First-principles data

Compound; Symmetry; System; Functional; Remark; Result
CrB-type VB; Cmcm; -; r²SCAN; -; "rms vibrational amplitude of V in the a direction at 298 K 0.046 angstrom; rms vibrational amplitude of V in the b direction at 298 K 0.044 angstrom; rms vibrational amplitude of vanadium in the c direction at 298 K 0.044 angstrom; rms vibrational amplitude of B in the a direction at 298 K 0.058 angstrom; rms vibrational amplitude of B in the b direction at 298 K 0.059 angstrom; rms vibrational amplitude of boron in the c direction at 298 K 0.054 angstrom"
NH4V(NH3)O(PO4); P21; -; r2SCAN+U+rVV10; without LO-TO splitting; maximum zone-center phonon frequency (no LO-TO splitting) 3500 cm⁻¹
Sr6(BP4O16)(PO4); I-4c2; -; r²SCAN; -; "high-frequency relative permittivity 2.60; ionic part of the relative permittivity 7.97; refraction index 1.61; birefringence 0.001; normal-incidence reflectance below the band gap 0.055; optical polarizability 37.8 Å³ per formula unit"
chromium(II) phosphate; P21/c; -; r2SCAN+U; -; "mean force-constant self-term for Cr 197 N/m; mean force-constant self-term for P 989 N/m; mean force-constant self-term for O 341 N/m"
LTT La2NiO4; -; -; HSE06; -; "high-frequency relative permittivity 4.59; refraction index 2.14; birefringence 0.073; normal-incidence reflectance below the band gap 0.132; optical polarizability 12.4 Å³ per formula unit"
Sr4BiNTe; I4mm; -; r2SCAN+rVV10 and r2SCAN; signs depend on the cell's orientation; "piezoelectric stress coefficient e15 0.20 C m⁻²; piezoelectric stress coefficient e31 -0.40 C m⁻²; piezoelectric stress coefficient e33 0.99 C m⁻²"
Ag2CdSiSe3S; Cm; -; r2SCAN+rVV10; -; "one-dimensional rms displacement of Ag atoms at 0 K 0.061 angstrom; one-dimensional rms displacement of Cd atoms at 0 K 0.050 angstrom; one-dimensional rms displacement of Si atoms at 0 K 0.050 angstrom; one-dimensional rms displacement of Se atoms at 0 K 0.048 angstrom; one-dimensional rms displacement of S atoms at 0 K 0.055 angstrom"
LiBaAs; P-6m2; T/K = 300; r2SCAN+rVV10; -; "κ_ph ∥ a 3.8 W/(m·K); LTC along the b-axis 3.8 W/(m·K); lattice thermal conductivity along [001] 4.3 W/(m·K)"